(101)-oriented α-cristobalite SiO$_2$ with a single-silanol surface concentration of 4.9 × 10¹⁴ cm⁻², C atom (in a molecule with no bond to the surface; bonded to 3 H and C; one of 2 alike) of intact adsorbed acetylacetone (enol), coverage 0.61 × 10¹⁴ cm⁻² | r2SCAN ΔSCF on r2SCAN+rVV10 geometries (remark: not checked against measurements) | core-level C 1s binding-energy shift (relative to C bonded to 3 H and C in gaseous Hacac, a mean over 2 such atoms): -0.18 eV | initial-state part of the C 1s shift (relative to C bonded to 3 H and C in gaseous Hacac, a mean over 2 such atoms): 0.57 eV | final-state (screening) part of the C 1s shift (relative to C bonded to 3 H and C in gaseous Hacac, a mean over 2 such atoms): -0.75 eV
a-Al$_2$O$_3$ functionalized with OH at 7.2 groups/nm², C atom (bonded to N and 3 C; C-N 1.46 Å, C-C 1.53 to 1.54 Å) of intact adsorbed Mo(NtBu)2(NMe2)2, coverage 0.45 × 10¹⁴ cm⁻² | HSE06 ΔSCF on r2SCAN+rVV10 geometries (remark: not checked against measurements; one small patch, and a learned potential made the glass; the surface is metastable, as it has a lower form; at best metastable, as a reacted form is lower; a bond of the surface opens) | core-level C 1s binding-energy shift (relative to C bonded to N and 3 C in gaseous Mo(NtBu)2(NMe2)2): 0.35 eV